{"compound": "amorphous InGaZnO₄", "system": "O atom (bonded to 1 In, 2 Ga and 1 Zn; 3.75 Å from the defect) at an O vacancy (charge 0; the missing O was bonded to 1 In, 1 Ga and 1 Zn; nearest metals In at 1.4 Å, Ga at 1.6 Å, Zn at 2.3 Å, Zn at 2.8 Å and Zn at 3.0 Å)", "method": "LAK on r2SCAN geometries", "remark": "such values missed their lab check; a learned potential made the glass", "oxygen-17 quadrupolar coupling C_Q [MHz]": -3.19}